Computed values

[AM05] diplatinum silicide (Pt2Si) [P31m], Pt-site Ni (NiPt) (11-fold site), 1 in 18: mean density of states in a window of roughly ±0.4 eV centred on EF = 0.215 states/eV per atom
[PET-OMat-S+D3(BJ) (machine-learned potential)] BrHHfTe [R3m]: average volume per atom = 20.0 Å^3/atom
[DFT-r2SCAN] (100)-oriented ordered In0.8Ga0.2As0.2Sb0.8 surface [I-4m2], 4.5 Å film: E_vac − E_VBM = 4.96 eV
[DFT-r2SCAN] (10-10)-oriented C3Nb4V2 surface [P31m], 9.1 Å film: surface energy per unit area = 3.16 J/m^2
[DFT-HSE06] NiRuY2 [Fm-3m], neutral Ru vacancy defect (VRu), 32-atom cell, from the pure elements (remark: doubtful: it includes the strain energy of another functional's geometry): defect formation enthalpy ΔHf = 1.10 eV
[DFT-r2SCAN] Al4Ir3 [R-3m], neutral Al-on-Ir antisite defect (AlIr) (11-fold site), 28-atom cell: avg. 1NN radial relaxation around the defect (+ outward, − inward) = 0.075 Å, maximum change in position of a host atom = 0.302 Å
[BEEF-vdW] Mo3Nb2 [P4/mmm], neutral Mo vacancy defect (VMo) (site 2 of 4), 40-atom cell, Mo-rich (remark: doubtful: it includes the strain energy of another functional's geometry): defect formation enthalpy ΔHf = 2.99 eV
[PET-OMAD-S (machine-learned potential)] ordered ScTi3As0.5P1.5 [Amm2]: ΔHf = -1.11 eV per atom